Q: What does DFT-PBE give for Co2FeSe4 (#12)?
A: The a-axis lattice constant is 12.24 Å, the unit-cell parameter b is 3.542 Å, the lattice constant c is 6.208 Å, the theoretical density is 6.980 g/cm3, the average nearest-neighbour interatomic distance is 2.388 Å and the angle β between the conventional lattice vectors a and c is 120.1 degrees.

Task: estimate the DFT-PBE result for Ni2Sr3O5 (#71) (-2.4% biaxial strain parallel to (100)).
Answer: a-axis lattice constant 3.640 Å, unit-cell parameter b 3.733 Å, lattice constant c 19.88 Å, theoretical density 5.657 g/cm3, average nearest-neighbour interatomic distance 2.068 Å and smallest first-neighbour distance of nickel 1.866 Å

Task: estimate the DFT-PBE result for TbNiGe3 (Cmmm).
Answer: a-axis lattice constant 4.100 Å, unit-cell parameter b 21.73 Å and lattice constant c 4.107 Å

Task: estimate the DFT-PBE result for TaTiC2 (#123).
Answer: a-axis lattice constant 3.123 Å, lattice constant c 4.408 Å, theoretical density 9.762 g/cm3 and average nearest-neighbour interatomic distance 2.204 Å

Task: estimate the DFT-PBE result for Ni5Pt (#10).
Answer: a-axis lattice constant 4.390 Å, unit-cell parameter b 2.605 Å, lattice constant c 6.214 Å, theoretical density 11.41 g/cm3, average nearest-neighbour interatomic distance 2.497 Å and angle β between the conventional lattice vectors a and c 90.76 degrees

Q: What does DFT-PBEsol give for LiInHf2O6 (Pmm2) (at 12 GPa)?
A: The a-axis lattice constant is 3.669 Å, the unit-cell parameter b is 8.017 Å, the lattice constant c is 4.158 Å, the theoretical density is 7.805 g/cm3, the average nearest-neighbour interatomic distance is 2.002 Å and the smallest first-neighbour distance of oxygen is 1.923 Å.

Task: estimate the DFT-PBE result for Sn3Hg3Ni4 (#10) (+1.5% biaxial strain parallel to (001)).
Answer: a-axis lattice constant 5.458 Å, unit-cell parameter b 4.516 Å, lattice constant c 7.596 Å, theoretical density 10.58 g/cm3, average nearest-neighbour interatomic distance 2.684 Å and smallest first-neighbour distance of nickel 2.661 Å

Q: What does DFT-PBEsol give for ZnMg6S7 (#166) (uniaxial [0001] strain of +1%)?
A: The a-axis lattice constant is 3.639 Å, the lattice constant c is 63.09 Å, the theoretical density is 2.999 g/cm3, the average nearest-neighbour interatomic distance is 2.577 Å, the smallest first-neighbour distance of zinc is 2.537 Å and the largest Zn–ligand distance in the first coordination shell is 2.537 Å.